When PtGeIrAsS2 [Pc] (carriers: electrons) is calculated with HSE06, the HSE06 conduction-band effective mass in the light-mass direction is 0.35 m0, the largest principal electron effective mass (HSE06) is 0.84 m0, the assured conduction-band density of states effective mass at the HSE06 level is 0.80 m0, the HSE06 conduction-band complexity factor is 2.1, the assured HSE06 conduction-band complexity factor is 2.1 and the min[E_CB2(k) − E_CB1(k)] for k near the CBM (HSE06) is 0.06 eV.
We ran r2SCAN+U on the (152) face of K5CuO2(O2) [Cccm] (remark: perhaps lowered by a distortion) and found that its surface energy γ is 0.3 J/m^2.